Computed values

Formula & Space group & System & Theory & Remark & Result \\
\hline
tetragonal CuEuOSe & P4/nmm & (100) facet, CuEuOSe-terminated, with CuEuOSe beneath & r²SCAN & - & magnetic moment within the atomic spheres of the uppermost Eu atoms 6.16 μB \\
Gd2Co7-type La2Ni7 & - & (0001) facet, terminated by half a plane of Ni, with La beneath & r²SCAN & - & magnetic moment within the atomic spheres of the uppermost Ni atoms 0.16 μB \\
monoclinic Mn3Ni2O8 & C2/m & (31-1) facet, O-terminated, with MnO2 beneath & r2SCAN+U & - & magnetic moment within the atomic spheres of the uppermost Mn atoms 2.52 μB; magnetic moment within the atomic spheres of the uppermost Ni atoms 1.63 μB \\
CrTiMoO6 & P42nm & (100) surface, ending in 3 O over CrTiMo & r2SCAN+U & - & magnetic moment within the atomic spheres of the uppermost Cr atoms 2.35 μB; magnetic moment within the atomic spheres of the uppermost Mo atoms 0.46 μB \\
orthorhombic CoGe2La & Cmcm & (131) facet, Co-terminated, with Ge beneath & r²SCAN & - & magnetic moment within the atomic spheres of the uppermost Co atoms 1.66 μB \\
NdScSb & I4/mmm & (001) surface, ending in Nd over Sb & r2SCAN+rVV10 & 4f moments left out & magnetic moment within the atomic spheres of the uppermost Sc atoms 0.62 μB \\
Zn3MnSe4 & I-42m & (102) surface, ending in Zn3MnSe4 over Zn3MnSe4 & r²SCAN & - & magnetic moment within the atomic spheres of the uppermost Mn atoms 4.29 μB \\
Co5Ni4 & I4/mmm & (110) surface, ending in CoNi2 over 3 Co & r²SCAN & - & magnetic moment within the atomic spheres of the uppermost Ni atoms 0.84 μB; magnetic moment within the atomic spheres of the uppermost Co atoms 2.09 μB \\
hexagonal Cl3CsNi & P63/mmc & (21-30) facet, Cl-terminated, with Cl, Cs and Cl beneath & r2SCAN+U+rVV10 & - & magnetic moment within the atomic spheres of the uppermost Ni atoms 1.67 μB \\
rhombohedral Ba6N6OOs2 & R-3 & (0001) facet, Ba3OsN3-terminated, with O beneath & r²SCAN & - & magnetic moment within the atomic spheres of the uppermost Os atoms 0.18 μB \\
triclinic Cs2N4NiO12 & P-1 & (010) facet, terminated by half a plane of O, with half a plane of O, half a plane of O, N, half a plane of O and N beneath & r2SCAN+U & - & magnetic moment within the atomic spheres of the uppermost Ni atoms 1.63 μB \\
rhombohedral Cr2S3 & R-3 & (11-26) facet, terminated by 3 S, with Cr beneath & r²SCAN & - & magnetic moment within the atomic spheres of the uppermost Cr atoms 2.58 μB \\
tetragonal Co4Ga3Ge & P4/mmm & (100) facet, terminated by half a plane of Co, with Ga3Ge beneath & r²SCAN & - & magnetic moment within the atomic spheres of the uppermost Co atoms 1.57 μB \\
GdGa & Cmcm & (001) surface, ending in GdGa over GdGa & r²SCAN & - & magnetic moment within the atomic spheres of the uppermost Gd atoms 7.27 μB \\
full-Heusler Cu2InMn & - & (111) facet, terminated by half a plane of In, with Cu beneath & r²SCAN & - & magnetic moment within the atomic spheres of the uppermost Mn atoms 3.98 μB \\
tetragonal FePd7 & I4/mmm & (114) facet, FePd7-terminated, with FePd7 beneath & r²SCAN & - & magnetic moment within the atomic spheres of the uppermost Pd atoms 0.30 μB; magnetic moment within the atomic spheres of the uppermost Fe atoms 3.60 μB \\